{"compound": "ordered Ta3Al0.5Ga0.5", "space_group": "Amm2", "system": "1/1 superlattice", "method": "optB86b-vdW", "calculated band gap [eV]": 0.0}
{"compound": "BaMgSbH", "space_group": "P4/nmm", "method": "DFT-LDA", "calculated band gap [eV]": 0.8}
{"compound": "SrPb2", "space_group": "P-3m1", "method": "HSE12s", "calculated band gap [eV]": 0.0}
{"compound": "CoSi (cobalt monosilicide)", "space_group": "Pnma", "method": "HSE12", "calculated band gap [eV]": 0.0}
{"compound": "IrCoSi", "space_group": "P4/nmm", "method": "WC", "calculated band gap [eV]": 0.0}
{"compound": "ZrNbAl", "space_group": "P4/nmm", "method": "PBEsol+DMFT", "calculated band gap [eV]": 0.0}
{"compound": "ordered TiSe0.5S0.5", "space_group": "P-6m2", "system": "3/3 superlattice", "method": "N12", "calculated band gap [eV]": 0.0}
{"compound": "MoPdPt", "space_group": "Cmmm", "system": "1/1 superlattice", "method": "HSE06 hybrid DFT", "calculated band gap [eV]": 0.0}
{"compound": "anti-NiAs-type niobium nitride", "measured": "NbN (δ, cubic, Fm-3m): band gap 0 eV (a metal, no gap)", "method": "HISS", "calculated band gap [eV]": 0.0}
{"compound": "YSn", "space_group": "Cmcm", "method": "DFT-LDA", "calculated band gap [eV]": 0.0}
{"compound": "IrGe", "space_group": "Pnma", "measured": "band gap 0 eV (B13, MnP type, a metal, no gap)", "method": "HSE06 hybrid DFT", "calculated band gap [eV]": 0.0}
{"compound": "GeSe2 (germanium diselenide)", "space_group": "I-42d", "measured": "GeSe2 (amorphous): optical gap 2.25 eV", "method": "HSE06 hybrid DFT", "calculated band gap [eV]": 2.7}
{"compound": "Al2Ga2N2PAs", "space_group": "Amm2", "system": "1/1 superlattice", "method": "HSE06 hybrid DFT", "calculated band gap [eV]": 0.0}
{"compound": "NbTe2 (niobium ditelluride)", "space_group": "P-6m2", "measured": "NbTe2 (C2/m): band gap 0 eV (a metal, no gap)", "method": "DFT-LDA", "calculated band gap [eV]": 0.0}
{"compound": "ordered Hf0.5Ti0.5Te2", "space_group": "P2/m", "method": "HSE06+D3(BJ)", "calculated band gap [eV]": 0.0}
{"compound": "AgCu6In", "space_group": "P-6m2", "method": "r2SCAN+D3(BJ)", "calculated band gap [eV]": 0.0}